DFT results

DFT (r2SCAN) run on RuV2Ti (space group F-43m), (110) slab, 6.4 Å thick film finished: surface energy = 2.69 J/m2
hybrid DFT (HSE06) run on delta-SnAu (space group P63/mmc), vanadium replacing Au, 1/16 substitution finished: spin polarisation near the Fermi level = 1.26 %, largest spin moment on one atom = 2.809 μB
HISS run on Al4GaN2As3 (space group R3m), (11-20) slab, 7.3 Å thick film (remark: doubtful: the cells may differ in a second way, such as a distortion that only some of them made, so their differences needn't come from the stated change) finished: ionization energy = 5.72 eV
HSE12s run on NbMo2Al8 (space group C2/m), (100) surface, 13.6 Å film finished: work function = 3.74 eV
DFT-PBEsol run on Ag2CO3 (silver(I) carbonate) (space group P21/m), Zn replacing C, 1/6 substitution finished: substitution energy = 2.65 eV
HSE03 run on Zn3Au2Rh (space group P4/mmm) finished: volume = 15.1 Å³/atom
r²SCAN-L run on Mo3ZrC2N2 (space group C2/m), neutral Mo antisite on the N site, supercell of 32 atoms finished: density of states within about 0.4 eV of the Fermi level = 0.342 states/eV per atom
HSE12 run on SrPt3P (space group C2/m), neutral Ar interstitial, 30-atom cell finished: density of states within about 0.4 eV of the Fermi level = 0.237 states/eV per atom
r²SCAN+D3(BJ) run on ordered Hf0.5Ti0.5Br3 (space group P-31m) finished: lattice constant a = 6.672 Å, lattice constant c = 6.158 Å
hybrid DFT (HSE06) run on GaPd2MgSr (space group I-4m2) finished: density of states within about 0.2 eV of the Fermi level = 0.391 states/eV per atom
hybrid DFT (HSE06) run on Y4SiSe3 (space group I4/mmm), (100) surface, 14.3 Å film finished: density of states within about 0.2 eV of the Fermi level = 0.335 states/eV per atom
DFT-PBEsol run on Fe2MnTi3 (space group P4/mmm), Pt replacing Fe, x_Pt = 12.5% finished: density of states within about 0.4 eV of the Fermi level = 0.596 states/eV per atom, net spin moment of the cell = 0.000 μB, largest spin moment on one atom = 0.000 μB